First-principles data

| compound | case | functional | remark | result |
|---|---|---|---|---|
| Ru(0001) surface with a 1/4 ML p(2×2) oxygen adlayer in hcp hollow sites | surface Ru atom (bonded to O and 9 Ru, and to Br of the adsorbate; 1.1 Å below the adsorbate-free surface's top heavy atom; one of 3 alike) beside adsorbed atomic Br, at a coverage of 0.99/nm² | r2SCAN on r2SCAN+rVV10 geometries | - | Ru Bader charge (ground state) 0.30 e; final-state partial charge on Ru from Bader analysis, including the charge of the core hole -0.02 e |
| bare RuAl(110) | surface Ru atom (bonded to H, 6 Al and 4 Ru; 0.1 Å above the adsorbate-free surface's top heavy atom) beside reacted AlHMe2 (split into C2H6Al (on Ru) and H (on Ru)), coverage 1.00 per nm² | r2SCAN on r2SCAN+rVV10 geometries | other products may be lower | Ru Bader charge (ground state) -1.60 e; final-state partial charge on Ru from Bader analysis, including the charge of the core hole -1.47 e |
| Ru atom inserted into amorphous MgSiO₃ | q = +2, average of the lowest-energy sites of the cells | r2SCAN | a learned potential made the glass | net Bader charge of Ru 1.08 e; total spin moment M_tot 1 μB |